Crystal, Space group, Case, Theory, Remark, Result
clean W(110), -, "reaction CF3C2H4SH → C3H4F3S* + H* (by C-H scission), 1.13 nm² cell", rev-vdW-DF2//r²SCAN+rVV10, not checked against measurements, "reaction energy from the separated reactants to the adsorbed products, with the surface annealed -2.20 eV"
H-covered In0.5Ga0.5P(001)-2×2, -, "gain peak (mostly the scissor of PH2 bonded to P) in the infrared difference spectrum (after less before, reacting groups only, field normal to the surface, 20 cm-1 line width) of the step PH3(g) + H* → PH2* + H2(g) (at a surface P atom; with one H on each dimer), 1.3 nm² cell", r²SCAN+rVV10, the product may have lower forms, harmonic frequency 1092 1/cm
magnesium oxide (MgO), Fm-3m, "Ti_Mg, in its lowest form at each charge", DD-r²SCAN, not checked against measurements, "ΔV_rel (q = +2, E_F = E_V) 2.9 Å^3; defect relaxation volume in charge state +2 at E_F = E_CBM 23.6 Å^3; strain derivative of the defect formation energy, dE_f/dε, for biaxial tension in the (001) plane, q = +2, E_F at the VBM -45 meV/%; strain derivative of the defect formation energy under uniaxial tension along [110], charge state +2, Fermi level at the VBM -21 meV/%"
gas-phase ion-pair dissociation e⁻ + GeF2Cl → GeFCl⁺ + F⁻ + e⁻, -, -, ωB97M-V//ωB97X-D3(BJ), not checked against measurements, reaction threshold energy from thermochemistry at 0 K 10.36 eV
a-SiO2 surface at a coverage of 4.1 OH/nm², -, "band of the O-H stretch of hydrogen-bonded OH bonded to Si (the lower in wavenumber of 2 such; one mode per cell) at the reacting site after the step O-H* + SiH3(NiPr2) → O-SiH3* + HNiPr2, 1.5 nm² cell", PBEsol, "one small patch, and a learned potential made the glass; the product may have lower forms", mean length of the bonds involved in the stretch 1.001 Å
V_O in a-In-Ga-Zn-O (In:Ga:Zn = 10:1:1), -, mean over sites, HSE06, "a learned potential made the glass; not checked against measurements; the RPA puts such levels lower in energy; leaves out sites that trap nothing, so probably too deep for the whole film; some of its traps are shallow in r2SCAN, and may ionise in a larger cell", "(2+/0) defect level below the bottom of the conduction band -0.52 eV; depth of the ε(+2/0) transition level below the CBM, after any downhill hop at each charge -0.71 eV; ε(+2/0) below the CBM, with both charge states at the same site -0.27 eV"
reaction Hf(N(CH3)2)3N* → Hf(N(CH3)2)2N* + N(CH3)2* on Hf/N-terminated HfN(100), -, -, harmonic transition-state theory on rev-vdW-DF2, this method missed its lab check on barriers; the program warned about an electronic state, "log10 k_f(200 °C) in s⁻¹ 1.2; log10 k_f(300 °C) in s⁻¹ 3.3; log10 k_f(400 °C) in s⁻¹ 4.8; log₁₀(k_−1/s⁻¹), reverse step, per site with θ = 1 for each reacting adsorbate, T = 300 °C 4.3"
Sb_Ti in Ti(0001) (site depth 4.5 Å), -, -, r²SCAN+rVV10 on rescaled rev-vdW-DF2 geometries, "the same calculation in rev-vdW-DF2 missed its lab check on pure metals; magnetic, but relaxed without spin", substitution energy E_sub with SbH3 gas minus 3/2 H2 as the Sb reservoir and solid Ti as the Ti reservoir -2.92 eV